According to HSE06, an Au substitutional on Zn (next to 4 Te) in tetragonal ordered ZnS0.2Se0.4Te0.4 [#119] (on 1 of 15 sublattice sites) (remark: doubtful: it includes the strain energy of another functional's geometry) has a substitution energy of 1.78 eV. At the HSE06 level, tetragonal Zn5Cu4Rh(101) [#123] (thickness t = 8.7 Å) shows a theoretical energy band gap of 0.00 eV. According to HSE06, a Ru substitutional on In in trigonal InSiTe3 [#162] (on 1 of 6 sublattice sites) (remark: doubtful) has a cell spin magnetic moment of 0.500 μ_B and a largest atomic spin magnetic moment of 0.115 μ_B. At the r2SCAN+SOC level, a neutral missing Y atom in tetragonal Cu4YP2 [#136] (28-atom supercell) shows a N(E) within ~0.4 eV of EF of 0.222 states/eV per atom. At the optB88-vdW level, tetragonal Nb3Si2(100) [#127] (thickness t = 10.1 Å) (remark: doubtful: it includes the strain energy of another functional's geometry) shows a specific surface energy of 2.54 J m⁻². According to LDA, a neutral missing Ga atom (site 3 of 6) in rhombohedral Ga6InP5As2 [#160] (42-atom supercell) has a theoretical widest gap in the density of states around EF of 0.222 eV and a theoretical ε(lowest unoccupied) − ε(highest occupied) of 0.000 eV. According to HSE06, a Cl substitutional on S in trigonal Ge6SSeTe4 [#156] (on 1 of 4 sublattice sites) (remark: doubtful: it includes the strain energy of another functional's geometry) has a substitution energy of 0.28 eV. According to AM05, cubic ZnYMgCa(110) [#216] (thickness t = 7.8 Å) has a theoretical energy band gap of 0.00 eV. At the r2SCAN+rVV10 level, a neutral missing Sc atom (site 3 of 3) in tetragonal GaRu4Sc5 [#123] (40-atom supercell) shows a N(E) within ~0.4 eV of EF of 0.686 states/eV per atom. At the PBEsol level, a (110) slab of Pt4Co5 (~11 Å thick ({100} of the parent cubic lattice), outermost Co replaced by Ni) shows an average nearest-neighbor distance of 2.469 Å, a z_max − z_min of the atomic positions of 9.027 Å and a substituent–host nearest-neighbor distance in the film of 2.416 Å. According to HSE06, Pd2Au2Cu [C2/m] (remark: doubtful: it includes the strain energy of another functional's geometry) has a ΔEf of -0.16 eV atom⁻¹. According to r²SCAN, a neutral La self-interstitial in tetragonal Pd9ZrLa2 [#123] (24-atom supercell) has a N(E) within ~0.4 eV of EF of 0.292 states/eV per atom.